Simulation summary

formula & case & method & remark & result \\
\hline
elementary step NH3* → NH2* + H* on C2H5-covered Ru(0001) with 5.9 preadsorbed C2H5 per nm² & 1.02 nm² cell & harmonic transition-state theory on rev-vdW-DF2 & this method missed its lab check on clean surfaces' barriers & log10 k_f(200 °C) in s⁻¹ 3.0; log10 k_f(300 °C) in s⁻¹ 4.8; log10 k_f(400 °C) in s⁻¹ 6.1; log10 of the reverse reaction rate per site in s⁻¹ at unit coverages and 300 °C 3.0; decadic logarithm of the reactive sticking coefficient at 300 °C in the absence of blocking by the layer -7.8 \\
reaction Ir(MeCp)(chd)* → Ir(cyclo[CH2CHCHCHCHCH])(MeCp)* + H* on Ir(211) precovered with 7.7 CO per nm² & 1.82 nm² cell, chd: 1,3-cyclohexadiene & harmonic transition-state theory on rev-vdW-DF2 & this method missed its lab check on clean surfaces' barriers; an adsorbate's ring lies on the surface, and has nearly left its metal; may be too fast, as any rise to the separated fragments isn't counted & log10 k_f(200 °C) in s⁻¹ 13.0; log10 k_f(300 °C) in s⁻¹ 13.1; log10 k_f(400 °C) in s⁻¹ 13.1 \\
reaction Rh(EtCp)(cod)* + O* → Rh(cyclo[CH2CH2CHCHCH2CHCHCH])(EtCp)* + OH* on Rh(111) precovered with 7.6 O per nm² & 1.57 nm² cell, cod: 1,5-cyclooctadiene & harmonic transition-state theory on RPBE//rev-vdW-DF2 & includes a transfer of charge that depends on the cell, and is probably overstated; the layer has a lower arrangement that the search missed; the layer rearranges into a higher form than its reference, and a lower one may exist; the search may have missed a lower arrangement of the layer; may be too fast, as any rise to the separated fragments isn't counted & log10 of the forward rate constant in s⁻¹ at 200 °C, per site at unit coverages 4.8; log10 of the forward rate constant in s⁻¹ at 300 °C, per site at unit coverages 6.2; log10 of the forward rate constant in s⁻¹ at 400 °C, per site at unit coverages 7.3 \\